formula & case & theory & remark & result \\
\hline
amorphous SiO₂ with a surface OH density of 4.1 nm⁻² & band of the bend of SiH bonded to two Cl and O (mixed with the skeletal bend at SiH bonded to two Cl and O; the higher in wavenumber of 2 such; one mode per cell) at the reacting site after the step O-H* + SiHCl3 → O-SiHCl2* + HCl, A_cell = 1.5 nm² & r²SCAN+rVV10 & one small patch, and a learned potential made the glass; the product may have lower forms & contrib. of named motion to band 59 % \\
breakdown of CH₂C(C)CH* into CH₂CC* and CH* on an Ru(0001) surface carrying a preadsorbed O layer of 3.9 atoms per nm² & lateral cell area: 1.02 nm² & RPBE//rev-vdW-DF2 & - & forward barrier Ea,fwd, referenced to the adsorbed reactant 0.67 eV; reverse activation energy relative to the separately adsorbed products 0.91 eV; ETS(covered) − ETS(clean), both relative to the gas phase 0.79 eV \\
abstraction SiH₃I(g) + H(g) → SiH₃(g) + HI(g) & - & transition-state theory with Eckart tunneling on PW6B95-D3(BJ)//ωB97X-D3(BJ) & - & log10 rate constant (cm3 molecule-1 s-1, 100 °C, high-P limit) -12.0; log10 rate constant (cm3 molecule-1 s-1, 200 °C, high-P limit) -11.5; log10 rate constant (cm3 molecule-1 s-1, 300 °C, high-P limit) -11.1; log10 rate constant (cm3 molecule-1 s-1, 400 °C, high-P limit) -10.9 \\
initially bare Si(100), with buckled dimers (p(2×2)), after adsorbing 5.1 HBr per nm² & removal of one surface atom as SiBr4(g), 1.18 nm² cell & HSE06//r²SCAN+rVV10 & not checked against measurements; a rebuilt layer, which a real surface needn't reach; an upper bound & E_rem, lowest value among the sites found, any ligands sourced from the surface 3.75 eV \\
the gas-phase dissociation GaCl(NMe3) → GaCl + NMe3 & - & ωB97M-V//ωB97X-D3(BJ) & not checked against measurements & bond cleavage energy at 0 K 0.56 eV \\
rutile TiO2 with 4 Ce for Ti in 8 formula units & one quasi-random cell, stress-free, space group P1, the ideal rutile cell's axes a ≤ b & LDA & the same calculation in PBEsol on the r2SCAN+rVV10 structure missed its lab check; the rutile cell is partly reconstructed & optical relative permittivity parallel to a 6.56; high-frequency relative permittivity ε∞ in the b direction 6.73; ε∞ along c 7.76 \\
gaseous LuBr & name: lutetium monobromide & CCSD(T)//ωB97X-D3(BJ) & not checked against measurements & vertical ionization potential 7.09 eV; adiabatic ionization energy (AIE) 7.09 eV \\
CHC adsorbed on Rh(111) precovered with 4.0 CH3C per nm² & 1.01 nm² cell & r²SCAN+rVV10//rev-vdW-DF2 & the same calculation in rev-vdW-DF2 missed its lab check on clean surfaces; the slab's lower magnetic state isn't used & formation energy with CH₄(g) and H₂(g) as reference states 2.78 eV; ΔE_ads relative to the clean surface (positive = weaker adsorption) 0.21 eV \\
aqueous-phase hydrolysis of the Sn-O linkage by water in the Sn(OH)₃-OSn(OH)₃ cluster representing SnO₂ & model with 3 extra explicit waters, bond hydrolysis in pure water & LC-ωPBE-D3(BJ)/SMD//B3LYP-D4 & this method missed its lab check; the metal has fewer neighbors than in many solids, so may react far more easily than its film; the metal may hold too few waters; ωB97M-V's barriers on metals are below measured ones; forms with a further bridge, which can be much lower, were left out & effective activation Gibbs energy at 25 °C (maximum rise above the lowest preceding minimum, reactants included) 44.8 kJ/mol; per-bond log10 TST rate (rate in s⁻¹) in water alone at T = 25 °C 4.9 \\
surface decomposition of SiBrI₂* to SiBrI* + I* on the Si termination of tetragonal-phase MoSi₂(112) & - & harmonic transition-state theory on r²SCAN+rVV10//rev-vdW-DF2 & the same calculation in rev-vdW-DF2 missed its lab check on barriers; the surface itself rearranges & log10 of the forward rate constant in s⁻¹ at 200 °C 8.1; log10 of the forward rate constant in s⁻¹ at 300 °C 8.9; log10 of the forward rate constant in s⁻¹ at 400 °C 9.4; log10 of the site-normalized backward rate constant in s⁻¹ at unit coverages, 300 °C 4.3 \\
the transition state of the gas-phase reaction MoOCl4 + Si(OH)(CH3)(OSiH3)2 → MoO(OSi(CH3)(OSiH3)2)Cl3 + HCl & singlet path; second reactant: a molecular model of a silanol beside a methyl; surface modeled: a low-k organosilicate & ωB97X-D3(BJ) & - & breaking molybdenum–chlorine bond distance 2.75 Å; bond order (Mayer) of the Mo–Cl bond undergoing cleavage 0.53; breaking hydrogen–oxygen bond distance 1.22 Å; bond order (Mayer) of the H–O bond undergoing cleavage 0.38; r_Mo–O (forming bond) 2.00 Å; BO_Mayer(Mo–O) of the forming bond 0.62 \\
amorphous indium gallium zinc oxide with an atomic ratio of In:Ga:Zn = 1:1:4 & O atom (bonded to 1 In and 3 Zn; 2.73 Å from the defect) at interstitial H (charge -1; as H on metal; nearest metals Ga at 1.6 Å, In at 2.2 Å, Zn at 2.5 Å, In at 3.4 Å and Ga at 3.5 Å) & HSE06 on r²SCAN geometries & such values missed their lab check; a learned potential made the glass; usually not the lowest form at this charge; includes a lasting rearrangement of the glass & ¹⁷O quadrupole coupling C_Q (eQV_zz/h) -2.19 MHz \\